Task: estimate the rVV10 result for Hf2S3Se3Ta (R3).
Answer: lowest optical phonon at the zone centre (negative if imaginary) 57.51 cm⁻¹

Task: estimate the r²SCAN result for iron at the tungsten position (Fe_W) in alpha-tungsten carbide (sublattice concentration 1/18).
Answer: lattice constant a 2.904 Å, lattice constant c 2.820 Å, mean distance from the doped site to its 6 nearest neighbours 2.168 Å and change in volume per atom -1.119 %

Task: estimate the PBEsol+DMFT result for a neutral selenium-site vacancy (V_Se) (site 4 of 5) in ordered TiPtSe2.5Te1.5 (P3m1) (36-atom host supercell).
Answer: largest lasting moment of a d shell in the paramagnet 0.221 μB and largest instantaneous moment of a d shell 1.499 μB

Q: What does PBEsol give for cadmium at the copper position (Cd_Cu) (site 1 of 3) in Cu5Pt3 (Cmmm) (sublattice concentration 1/20)?
A: The density of states within about 0.4 eV of the Fermi level is 0.675 states/eV per atom.

Q: What does r²SCAN give for Sc6AlN7 (C2/m)?
A: The calculated widest gap near the Fermi level is 0.559 eV and the calculated gap between filled and empty levels is 0.559 eV.

Task: estimate the HSE06 result for ordered Mg0.25Hg0.25Zn0.5Se (Cm).
Answer: shear modulus (Hill average) 20.98 GPa, Young's modulus (Hill average) 55.76 GPa, Poisson's ratio (Hill average) 0.329, longitudinal speed of sound in a polycrystal 3.878 km/s, transverse speed of sound in a polycrystal 1.958 km/s and elastic Debye temperature 222.1 K

Q: What does HSE06 give for tin at the antimony position (Sn_Sb) in GaHf5Sb3 (P63/mcm) (sublattice concentration 1/12)?
A: The substitution energy is 0.11 eV.

Task: estimate the PET-OMat-S (machine-learned potential) result for lead at the titanium position (Pb_Ti) in AlB2-type titanium diboride (sublattice concentration 1/8).
Answer: substitution energy 9.32 eV

Q: What does r²SCAN give for the (100) surface of Ni8In (I4/mmm) (7.6 Å film)?
A: The mean distance to the nearest neighbour is 2.384 Å, the distance between the film's outermost nuclei is 6.156 Å and the shortest distance between two atoms is 2.318 Å.

Task: estimate the r2SCAN+D3(BJ)-ATM+SOC result for a GeMg4Rh5(110) slab (P4/mmm) (thickness t = 8.6 Å) (remark: doubtful: it includes the strain energy of another functional's geometry).
Answer: surface energy 1.82 J/m²

Q: What does HSE06 give for a neutral gallium-on-arsenic antisite (Ga_As) (site 1 of 4) in As4Ga3In4P3 (Cm) (42-atom host supercell)?
A: The calculated widest gap near the Fermi level is 0.224 eV and the calculated gap between filled and empty levels is 0.000 eV.

Task: estimate the OFR2 result for Ga5HfRu (P4/mmm).
Answer: density of states within about 0.4 eV of the Fermi level 0.357 states/eV per atom